| Crystal | System | Functional | Remark | Zn 1s binding energy shift in the initial-state approximation, relative to the Zn mean in the pristine film [eV] | Change in the atom's initial-state Zn 1s binding energy on introducing the defect [eV] |
|---|---|---|---|---|---|
| amorphous In-Zn oxide (In:Zn = 1:2) | Zn atom (bonded to 4 O; 3.37 Å from the defect) at an O vacancy holding one H (charge -1; as H on metal; the missing O was bonded to 2 In and 2 Zn; nearest metals Zn at 1.9 Å, In at 2.1 Å, In at 2.3 Å, Zn at 2.7 Å and Zn at 3.2 Å) | r2SCAN | not checked against measurements; a learned potential made the glass; it may ionize in a larger cell; metals trap two of the electrons, and in HSE06 such forms are almost never as stable as charge +1; without the cell's charged background, about 0.2 eV higher per unit of positive charge; with the core hole its sign may differ | -0.03 | 0.14 |
| amorphous In-Zn-O with In:Zn = 1:5 | Zn atom (bonded to 3 O; to 4 O without the defect; 2.21 Å from the defect) at an O vacancy (charge 0; the missing O was bonded to 1 In and 3 Zn; nearest metals Zn at 1.7 Å, In at 1.8 Å, Zn at 2.1 Å, Zn at 2.2 Å and Zn at 3.2 Å) | r2SCAN | not checked against measurements; a learned potential made the glass; includes a lasting rearrangement of the glass; with the core hole its sign may differ | 1.01 | 0.89 |
| InGaZnO4 in the amorphous state | Zn atom (with a share of the trapped electrons; neighbours O at 1.98 and 2.19 Å; H at 1.70 Å; nearest metal Ga at 2.51 Å; 1.42 Å from the defect) at an O vacancy with one H 2.1 Å away (charge -1; as H on metal; the missing O was bonded to 1 Ga and 2 Zn; the metals nearest to the vacant site are Zn at 1.4 Å, Ga at 1.6 Å, Zn at 2.8 Å, Zn at 3.4 Å and Zn at 3.6 Å) | r2SCAN | not checked against measurements; a learned potential made the glass; metals trap two of the electrons, and in HSE06 such forms are almost never as stable as charge +1; without the cell's charged background, about 0.2 eV higher per unit of positive charge; with the core hole its sign may differ | 0.67 | 0.56 |
| amorphous indium gallium zinc oxide with an atomic ratio of In:Ga:Zn = 1:3:6 | Zn atom (bonded to 4 O; 3.98 Å from the defect) at an O vacancy holding one H (charge -1; as H on metal; the missing O was bonded to 1 Ga and 3 Zn; nearest metals Zn at 1.9 Å, Zn at 2.0 Å, Ga at 2.1 Å, Zn at 2.7 Å and Ga at 2.8 Å) | r2SCAN | not checked against measurements; a learned potential made the glass; metals trap two of the electrons, and in HSE06 such forms are almost never as stable as charge +1; without the cell's charged background, about 0.2 eV higher per unit of positive charge; with the core hole its sign may differ | -0.46 | -0.16 |